First-principles data

compound  symmetry  case  functional  remark  result
Hf3ZrO8  Amm2  +5.4% shear strain between [010] and [100]  PBE  -  E_strained − E_unstrained 17.20 meV/atom; τ 8.936 GPa
ZrTaNbVC4  R3m  +3% biaxial strain in the (0001) plane  r2SCAN+D3(BJ)-ATM+SOC  doubtful: it includes the strain energy of another functional's geometry  E_strained − E_unstrained 24.55 meV/atom
CdSnO3  R32  +0.75% uniaxial strain along [1-100]  PET-MAD-S 1.6+D3(BJ) (machine-learned potential)  -  E_strained − E_unstrained 0.294 meV/atom; uniaxial stress σ (positive in tension) 1.026 GPa
WMoRuO9  P4mm  +2% biaxial strain in the (110) plane, other dimensions held  PET-OMat-S (machine-learned potential)  -  E_strained − E_unstrained 10.48 meV/atom; average in-plane stress (σxx + σyy)/2 (tensile > 0) 5.760 GPa
Pb3Sn2TiO9  Pm  +1.6% biaxial strain in the (001) plane  MACE-MPA-0 (machine-learned potential)  -  E_strained − E_unstrained 3.692 meV/atom; average in-plane stress (σxx + σyy)/2 (tensile > 0) 2.577 GPa
In2GaP2As  P3m1  +1% biaxial strain in the (10-10) plane  GFN1-xTB (tight binding)  -  E_strained − E_unstrained 1.688 meV/atom; average in-plane stress (σxx + σyy)/2 (tensile > 0) 1.080 GPa
BN  -  2D sheet, +2% biaxial strain in its plane  r2SCAN  -  E_strained − E_unstrained 23.32 meV/atom; average in-plane stress σ2D (+ tensile, − compressive) 6.721 N/m
WMoO6  Fm-3m  +2.4% biaxial strain in the (001) plane  PET-OMAD-S (machine-learned potential)  -  E_strained − E_unstrained 28.05 meV/atom; average in-plane stress (σxx + σyy)/2 (tensile > 0) 12.86 GPa
Sn2GeSiO8  Cmm2  +1.5% biaxial strain in the (010) plane  MACE-MPA-0 (machine-learned potential)  -  E_strained − E_unstrained 7.574 meV/atom; average in-plane stress (σxx + σyy)/2 (tensile > 0) 7.348 GPa
PtS  P4_2/mmc  +1% biaxial strain in the (001) plane  SevenNet-0 (machine-learned potential)  -  E_strained − E_unstrained 1.159 meV/atom; average in-plane stress (σxx + σyy)/2 (tensile > 0) 0.984 GPa
SiGe  Cm  +3.6% biaxial strain in the (001) plane  GFN1-xTB (tight binding)  -  E_strained − E_unstrained 23.33 meV/atom; average in-plane stress (σxx + σyy)/2 (tensile > 0) 4.279 GPa
SnSi3  R3m  +1.5% biaxial strain in the (0001) plane  SevenNet-0 (machine-learned potential)  -  E_strained − E_unstrained 3.894 meV/atom; average in-plane stress (σxx + σyy)/2 (tensile > 0) 1.742 GPa
Sn3STe2  P-3m1  +2% uniaxial strain along [0001], other dimensions held  PBE  -  E_strained − E_unstrained 2.227 meV/atom; uniaxial stress σ (positive in tension) 1.255 GPa
MoSeTe  P-6m2  -2% biaxial strain in the (0001) plane  rev-vdW-DF2  doubtful  E_strained − E_unstrained 11.11 meV/atom
SrBeTiPb2  P4/nmm  -1.5% biaxial strain in the (001) plane  PET-OMat-S (machine-learned potential)  -  E_strained − E_unstrained 3.319 meV/atom; average in-plane stress (σxx + σyy)/2 (tensile > 0) -1.447 GPa
CaPdF6  R-3  -1% biaxial strain in the (0001) plane  PBEsol  -  E_strained − E_unstrained 0.643 meV/atom; average in-plane stress (σxx + σyy)/2 (tensile > 0) -0.212 GPa
TaNb3Co8  P-4m2  -3% biaxial strain in the (001) plane  MACE-MPA-0 (machine-learned potential)  -  E_strained − E_unstrained 22.03 meV/atom; average in-plane stress (σxx + σyy)/2 (tensile > 0) -9.599 GPa
GaIn3N4  Pm  +1% biaxial strain in the (001) plane  GFN1-xTB (tight binding)  -  E_strained − E_unstrained 1.407 meV/atom; average in-plane stress (σxx + σyy)/2 (tensile > 0) 1.379 GPa
In3GaSe3S  -  2D sheet, +1.2% biaxial strain in its plane  MACE-MPA-0 (machine-learned potential)  -  E_strained − E_unstrained 2.304 meV/atom; average in-plane stress σ2D (+ tensile, − compressive) 0.862 N/m
4H-SiC  P6_3mc  -2.4% biaxial strain in the (0001) plane, other dimensions held  PET-OMat-S+D3(BJ) (machine-learned potential)  -  E_strained − E_unstrained 23.87 meV/atom; average in-plane stress (σxx + σyy)/2 (tensile > 0) -16.24 GPa
Sn6SSe3Te2  C2/m  +2.4% biaxial strain in the (001) plane  PBEsol  -  E_strained − E_unstrained 7.761 meV/atom; average in-plane stress (σxx + σyy)/2 (tensile > 0) 1.822 GPa
TiPdGe  P-62m  -2% uniaxial strain along [11-20]  CHGNet 0.3.0 (machine-learned potential)  -  E_strained − E_unstrained 1.116 meV/atom; uniaxial stress σ (positive in tension) -1.224 GPa
Au2AgIn2  P3m1  +1.5% biaxial strain in the (0001) plane  PBE+D3(BJ)  -  E_strained − E_unstrained 2.666 meV/atom; average in-plane stress (σxx + σyy)/2 (tensile > 0) 1.647 GPa
hexagonal Li3P  P63/mmc  +1% biaxial strain in the (0001) plane  PBEsol  -  E_strained − E_unstrained 1.058 meV/atom; average in-plane stress (σxx + σyy)/2 (tensile > 0) 1.175 GPa
WMoTe4  -  2D sheet, +2% uniaxial strain along a shortest lattice vector  r2SCAN  -  E_strained − E_unstrained 3.599 meV/atom; σ2D (uniaxial, tensile positive) 1.569 N/m
Bi2ScSbSe2Te4  -  2D sheet, +1.5% biaxial strain in its plane  MACE-MPA-0 (machine-learned potential)  -  E_strained − E_unstrained 2.944 meV/atom; average in-plane stress σ2D (+ tensile, − compressive) 0.968 N/m
Au2P3  C2/m  -1.6% uniaxial strain along [010]  PBEsol  -  E_strained − E_unstrained 1.655 meV/atom; uniaxial stress σ (positive in tension) -1.732 GPa
InGaNAs  P3m1  +1% biaxial strain in the (11-20) plane  MACE-MPA-0 (machine-learned potential)  -  E_strained − E_unstrained 1.446 meV/atom; average in-plane stress (σxx + σyy)/2 (tensile > 0) 1.177 GPa
ilmenite-type CoMnO3  -  +1.6% biaxial strain in the (0001) plane  PBEsol  not the ground state; doubtful  E_strained − E_unstrained 4.322 meV/atom
ZnTe  -  +2.25% biaxial strain in the (001) plane  PBE  -  E_strained − E_unstrained 4.570 meV/atom; average in-plane stress (σxx + σyy)/2 (tensile > 0) 1.292 GPa
SnSi3O8  Cmmm  +1.12% shear strain between [010] and [001]  rigid-ion Morse (force field)  -  E_strained − E_unstrained 0.177 meV/atom; τ 0.565 GPa
β-LaSc3B4O12  R32  -2% uniaxial strain along [1-100]  PET-OMat-S (machine-learned potential)  -  E_strained − E_unstrained 1.967 meV/atom; uniaxial stress σ (positive in tension) -2.894 GPa